First-principles data

compound  case  functional  remark  harmonic frequency ω [cm-1]
amorphous SiO2 with a surface OH density of 4.1 nm⁻²  band of the scissor of CH2 bonded to two C (mixed with the antisymmetric deformation of CH3 bonded to C; one mode per cell) at the reacting site after the step O-H* + Si(nPr)Cl3 → O-Si(nPr)Cl2* + HCl, 1.5 nm² cell  r²SCAN+rVV10  such values missed their lab check in r2SCAN+rVV10; one small patch, and a learned potential made the glass; the product may have lower forms  1477
Si(110) covered with hydrogen except at the reacting site  band of the symmetric Si-Cl stretch of Cl bonded to Si (mixed with the Si-Si stretch of SiH bonded to two Cl and Si; one mode per cell) at the reacting site after the step SiH2Cl2(g) → SiHCl2* + H* (at two bonded surface atoms (bare Si and bare Si)), 1.3 nm² cell  DFT-PBEsol  the product may have lower forms  517